DFT results

RPBE run on (101̄1)-oriented Pd₃AuBi₂Sb₆ surface (space group R3̄) finished: adsorption energy of O by RPBE = 1.11 eV, adsorption energy of OH by RPBE = 0.37 eV, adsorption energy of O less that of OH by RPBE = 0.74 eV
RPBE run on (0001)-oriented Na₂TaW₅N₈ surface (space group P3m1) finished: adsorption energy of O by RPBE = -0.33 eV
RPBE run on (112)-oriented PrNiRhAs₂ surface (space group P4/nmm) finished: adsorption energy of O by RPBE = 0.49 eV, adsorption energy of CO by RPBE = -1.34 eV, adsorption energy of O less that of CO by RPBE = 1.84 eV
RPBE run on (21̄1̄4)-oriented Ni₂Se₃ surface (space group P3̄1c), slab: large finished: adsorption energy of O by RPBE = 1.55 eV, adsorption energy of OOH by RPBE = 4.08 eV, adsorption energy of O less that of OOH by RPBE = -2.54 eV
RPBE run on (110)-oriented CoNi₂ surface (space group Immm) finished: adsorption energy of O by RPBE = 0.21 eV
RPBE run on Pd7PtIn2Al2 (space group Pmm2), (001) surface finished: adsorption energy of O by RPBE = 1.57 eV, adsorption energy of CO by RPBE = -0.87 eV, adsorption energy of O less that of CO by RPBE = 2.45 eV
RPBE run on (100)-oriented pyrite-type palladium diantimonide surface finished: adsorption energy of O by RPBE = 1.17 eV, adsorption energy of OOH by RPBE = 3.88 eV, adsorption energy of O less that of OOH by RPBE = -2.71 eV
RPBE run on (111̄)-oriented Co₇Ge surface (space group C2/m), slab: large (remark: relaxed again to a b axis 24% longer than its try's) finished: adsorption energy of O by RPBE = 0.09 eV